rev-vdW-DF2 run on adsorbate-free monoclinic HfO₂(-111) surface, ordered monolayer of the thiol C8H18S (R-SH → RS* + H*, R = octyl, H* on a surface anion), 4.58 molecules/nm², 2 per cell (remark: protons moved, so the layer isn't quite the equation's product) finished: number of gauche bonds in the tails = 0 per cell, mean number of bonds to the surface = 1 per molecule, mean bond length from the molecule's S to the surface's Hf = 2.75 Å
r2SCAN+rVV10 run on wurtzite GaN co-doped with Ca (8.33% of cation sites) and Ta (4.17% of cation sites), fully relaxed Ga₄₂Ca₄Ta₂N₄₈ supercell, one special quasi-random structure finished: effective coordination number of Ga = 3.9, mean bond length of Ga = 1.951 Å, effective coordination number of Ca = 4.0, mean bond length of Ca = 2.251 Å, effective coordination number of Ta = 3.9, mean bond length of Ta = 1.941 Å
ωB97M-V without VV10//ωB97X-D3(BJ) run on gaseous GeH3(SH), name: (sulfanyl)germane finished: dipole moment = 1.27 D
ωB97M-V//ωB97X-D3(BJ) run on gas-phase ion-pair formation e⁻ + Hf(MeCp)2(OMe) → Hf(MeCp)2⁺ + OCH3⁻ + e⁻ (remark: not checked against measurements) finished: thermochemical threshold energy at 0 K = 8.72 eV
transition-state theory on HSE06-D3(BJ)//r2SCAN+rVV10 run on hydrogen-passivated silicon (001) surface with 2×1 periodicity, reaction SiH3(g) + H* → SiH4(g) (abstraction by a radical) at a surface Si atom, slab model with a 2.36 nm² lateral cell (remark: r2SCAN+rVV10 missed its lab check on barriers; a barrierless path may exist) finished: log10 of the rate of crossing the barrier in s⁻¹ (from the gas at 1 Torr, per free site, 800 °C) = 4.7, log10 of the rate of crossing the barrier in s⁻¹ (from the gas at 1 Torr, per free site, 1000 °C) = 4.7
ωB97M-V//ωB97X-D3(BJ) run on gaseous PMe2Ph, name: dimethyl(phenyl)phosphine finished: change in the cation's energy on relaxing from the neutral's geometry = -0.67 eV
rev-vdW-DF2 run on adlayer of CH₃O on Si-terminated TiSi₂(111) in the C54 phase, slab area 1.36 × 10⁻¹⁴ cm² per cell (remark: not checked against measurements; the surface itself rearranges; may be far too high, as forms that rebuild the surface were set aside) finished: mean formation energy per adsorbate (11.7 per nm², against CH4(g), H2O(g) and H2(g)) = 0.38 eV
optB86b-vdW on r2SCAN geometries run on MoN (space group Pnma), vacancy-mediated Ti diffusion, Mo-site substitution plus Mo vacancy, b < c < a cell convention (remark: the same calculation in r2SCAN missed its lab check; the perfect host can distort, which makes this less sure) finished: activation energy of diffusion at a fixed vacancy concentration = 2.87 eV